Simulation summary

At the RPBE-D3//r2SCAN+rVV10 level, XeF2 adsorbed on α-cristobalite SiO2(101) with 4.9 F per nm² (coverage 0.61 per nm², intact) (remark: not checked against measurements) shows a ΔE_ads (negative means binding) of -0.24 eV.
According to HSE06-D3//r2SCAN+rVV10, ZrCp(NMe2)3 adsorbed on fluorinated bixbyite Y2O3(111), with 3.1 bridging F per nm² (adsorbed as the whole molecule, 0.52 per square nanometre) (remark: not checked against measurements) has a ΔE_ads (negative means binding) of -2.36 eV.
At the optB88-vdW//rev-vdW-DF2 level, MeCpH adsorbed on Ir(100) (MeCpH: 1-methylcyclopentadiene) (remark: the same calculation in rev-vdW-DF2 missed its lab check) shows a binding energy to the surface (negative if bound) of -2.96 eV and a formation energy with CH₄(g) and H₂(g) as reference states of 3.49 eV.
According to r2SCAN+rVV10//rev-vdW-DF2, surface-bound CH₃F on (210)-oriented HfSi (silicon termination, axial lengths b < c < a) (remark: the same calculation in rev-vdW-DF2 missed its lab check) has a binding energy to the surface (negative if bound) of -0.73 eV and a formation energy taking CH₄(g), HF(g) and H₂(g) as reference states of 0.47 eV.
At the r2SCAN+rVV10 level, CO on H-terminated Ge(110), all top-layer Ge dangling bonds capped by H (adsorbed as the whole molecule, 0.74 per square nanometre) (remark: not checked against measurements) shows a ΔE_ads (negative means binding) of -0.10 eV.
According to vdW-DF2, Hf(MeCp)2Me(OMe) adsorbed on bare W(110) (adsorbed as the whole molecule, 0.67 per square nanometre) (remark: the same calculation in r2SCAN+rVV10 missed its lab check; partly dissociated, with a bond stretched by over 18%) has a ΔE_ads (negative means binding) of -1.48 eV.
According to r2SCAN+rVV10, CoCp2 adsorbed on bare GaN(10-10) (coverage 1.01 per nm², intact) (remark: not checked against measurements; partly dissociated, with a bond stretched by over 18%) has a ΔE_ads (negative means binding) of -1.55 eV.
At the optB88-vdW//rev-vdW-DF2 level, (CH3)3CNH2 adsorbed on Rh(111) precovered with 7.9 CO per nm² (1.01 nm² cell) (remark: the same calculation in rev-vdW-DF2 missed its lab check on clean surfaces) shows a binding energy to the surface (negative if bound) of -1.86 eV and a ΔE_ads relative to the clean surface (positive = weaker adsorption) of -0.35 eV.
At the optB88-vdW//rev-vdW-DF2 level, CH3 adsorbed on Si-terminated IrSi(011) (axes b < a < c) precovered with 4.4 PF3 per nm² (1.57 nm² cell) (remark: the same calculation in rev-vdW-DF2 missed its lab check on clean surfaces) shows a binding energy to the surface (negative if bound) of -2.44 eV and a ΔE_ads relative to the clean surface (positive = weaker adsorption) of 0.22 eV.
According to rev-vdW-DF2//r2SCAN+rVV10, adsorption of SiH₂Cl₂ on InP(100)-(2×2) with P–P dimers, each bonded to one H (adsorbed as the whole molecule, 0.72 per square nanometre) (remark: not checked against measurements; at best metastable, as a reacted form is lower in r2SCAN+rVV10) has a ΔE_ads (negative means binding) of -0.43 eV.
According to r2SCAN+rVV10//rev-vdW-DF2, Si3H8 adsorbed on Si-terminated tetragonal WSi2(112) precovered with 8.0 Cl per nm² (1.24 nm² cell) (remark: the same calculation in rev-vdW-DF2 missed its lab check on clean surfaces; the surface itself rearranges; the layer rearranges into a lower form than its reference; the layer has a lower arrangement that the search missed; may include a further rebuilding of the surface) has a binding energy to the surface (negative if bound) of -0.48 eV and a ΔE_ads relative to the clean surface (positive = weaker adsorption) of 0.04 eV.
At the r2SCAN+rVV10//rev-vdW-DF2 level, Ru(chd)(CO)3 adsorbed on Al/Ru-terminated RuAl(110) (chd: 1,3-cyclohexadiene) (remark: the same calculation in rev-vdW-DF2 missed its lab check; the slab's lower magnetic state isn't used) shows a binding energy to the surface (negative if bound) of -4.35 eV and a formation energy ΔEf with respect to solid ruthenium and gaseous CH₄, H₂O and H₂ of 9.24 eV.
At the ωB97M-V//r2SCAN+rVV10 level, ZrCl4 adsorbed on β-Si3N4(10-10) with 4.5 NH2 and 4.5 NH per nm² (coverage 0.76 per nm², intact) (remark: not checked against measurements) shows a ΔE_ads (negative means binding) of -2.22 eV.
According to optB88-vdW//rev-vdW-DF2, a Co(CH₂CHCH₂)(CO)₃ adsorbate on Si-terminated CoSi₂(111) bearing 8.1 Cl atoms nm⁻² (A = 1.49 nm²) (remark: the same calculation in rev-vdW-DF2 missed its lab check on clean surfaces; the surface itself rearranges) has a binding energy to the surface (negative if bound) of -0.59 eV and a ΔE_ads relative to the clean surface (positive = weaker adsorption) of 0.10 eV.
At the r2SCAN+rVV10 level, tin(IV) dimethylamide adsorbed on the bare (111) surface of Pd (adsorbed as the whole molecule, 0.95 per square nanometre) (remark: this method missed its lab check; partly dissociated, with a bond stretched by over 18%) shows a ΔE_ads (negative means binding) of -4.13 eV.
According to r2SCAN+rVV10, trisilylamine adsorbed on Si(111), with one Cl on each top Si atom (adsorbed as the whole molecule, 0.87 per square nanometre) (remark: not checked against measurements) has a ΔE_ads (negative means binding) of -0.34 eV.
According to r2SCAN+rVV10//rev-vdW-DF2, MoO₂F₂ on C₂H₅/Mo(110) at a precoverage of 3.6 C₂H₅/nm² (A = 1.12 nm²) (remark: the same calculation in rev-vdW-DF2 missed its lab check on clean surfaces) has a binding energy to the surface (negative if bound) of -4.45 eV.
At the rev-vdW-DF2 level, AlCl3 adsorbed on Al-terminated θ-CuAl2(001) precovered with 1.1 iPr-amd per nm² (1.83 nm² cell, iPr-amd: N,N'-diisopropylacetamidinate) (remark: this method missed its lab check on clean surfaces) shows a binding energy to the surface (negative if bound) of -2.02 eV.
According to rev-vdW-DF2, Al(CH₃)₃_ad on the RhAl(110) facet terminated by both Al and Rh and already bearing Cl adatoms at an areal density of 5.9 nm⁻² (A = 1.01 nm²) (remark: this method missed its lab check on clean surfaces; the layer rearranges into a higher form than its reference, and a lower one may exist) has a binding energy to the surface (negative if bound) of -0.91 eV and a ΔE_ads relative to the clean surface (positive = weaker adsorption) of 0.56 eV.
According to ωB97M-V//r2SCAN+rVV10, HfCp(NMe2)3 adsorbed on hydroxylated monoclinic ZrO2(-111), with 4.5 bridging OH per nm² (coverage 0.75 per nm², intact) (remark: not checked against measurements; partly dissociated, with a bond stretched by over 18%; at best metastable, as a reacted form is lower in r2SCAN+rVV10; a bond of the surface opens) has a ΔE_ads (negative means binding) of -2.02 eV.
According to optB88-vdW//rev-vdW-DF2, CO/PtSi(011) (b < a < c setting, Si-terminated) with 12.7 Pt/nm² preadsorbed (A = 1.58 nm²) (remark: the same calculation in rev-vdW-DF2 missed its lab check on clean surfaces; the surface itself rearranges; the layer rearranges into a lower form than its reference; an adsorbed state may be short-lived; the layer has a lower arrangement that the search missed; the layer is metastable) has a binding energy to the surface (negative if bound) of -1.80 eV and a ΔE_ads relative to the clean surface (positive = weaker adsorption) of -1.19 eV.
At the rev-vdW-DF2 level, a CH₃ adsorbate on Si-terminated NiSi₂(111) bearing 9.5 Cl atoms nm⁻² (A = 1.15 nm²) (remark: this method missed its lab check on clean surfaces; the surface itself rearranges; the layer rearranges into a higher form than its reference, and a lower one may exist) shows a binding energy to the surface (negative if bound) of -1.79 eV and a ΔE_ads relative to the clean surface (positive = weaker adsorption) of 0.91 eV.
At the RPBE level, H₂ adsorbate on the Ti-terminated face of bare TiN(111) (adsorbed as the whole molecule, 1.08 per square nanometre) (remark: the same calculation in r2SCAN+rVV10 missed its lab check; the slab's magnetism is unchecked; at best metastable, as a reacted form is lower in r2SCAN+rVV10) shows a ΔE_ads (negative means binding) of -0.24 eV.
At the optB88-vdW//rev-vdW-DF2 level, Si₂H₆ on Si-terminated tetragonal MoSi₂(112) with 4.8 preadsorbed Cl atoms per nm² (A = 1.24 nm²) (remark: the same calculation in rev-vdW-DF2 missed its lab check on clean surfaces) shows a binding energy to the surface (negative if bound) of -0.45 eV and a ΔE_ads relative to the clean surface (positive = weaker adsorption) of 0.02 eV.